First-principles data

Calculations on an interfacial O-vacancy–NH complex at the monoclinic HfO2(001)/amorphous SiO2 interface (0.7 Å from interface 1, on the monoclinic HfO2 side) with r2SCAN (remark: one site in one model; not checked against measurements) yield a passivation reaction energy (negative if exothermic) exchanging atoms with N2 molecules and H2 molecules (Fermi level at mid-gap of monoclinic HfO2) of -0.46 eV and a passivation reaction energy (negative if exothermic) from NH3, releasing H2 (Fermi level at mid-gap of monoclinic HfO2) of 0.53 eV.
With HSE06, we obtain for an O vacancy with added NH near the interface of HfO2/SiO2 on Si(001) (model 2) (0.0 Å into the Si from interface 1, the upper (001) face of Si against SiO2) (remark: one site in one model; not checked against measurements) a passivation reaction energy (negative = exothermic) with N2 and H2 molecules as reservoirs, E_F at mid-gap of Si of -2.05 eV and a defect passivation reaction energy from NH3 evolving H2, exothermic negative, E_F at midgap of Si of -0.94 eV.
Calculations on the oxygen vacancy with added NH near the interface of orthorhombic Hf0.5Zr0.5O2(100) on amorphous Al2O3 (0.7 angstroms inside the Al2O3 (amorphous) from interface 1) with r2SCAN (remark: one site in one model; a lower structure may be missing; not checked against measurements) yield a passivation reaction energy (negative if exothermic) exchanging atoms with N2 molecules and H2 molecules (Fermi level at mid-gap of orthorhombic Hf0.5Zr0.5O2) of 0.22 eV and a passivation reaction energy (negative if exothermic) from NH3, releasing H2 (Fermi level at mid-gap of orthorhombic Hf0.5Zr0.5O2) of 1.21 eV.
Calculations on an O vacancy with added NH near the interface of amorphous SiO2 on amorphous InGaZnO4 (1.6 Å into the amorphous SiO2 from interface 1) with HSE06 (remark: one site in one model; not checked against measurements) yield a passivation reaction energy (exothermic negative), chemical potentials from N2 and H2 molecules, Fermi level at midgap of amorphous InGaZnO4 of 0.34 eV and a passivation reaction energy ΔE (reactant NH3, product H2, negative if exothermic), E_F at amorphous InGaZnO4 midgap of 1.45 eV.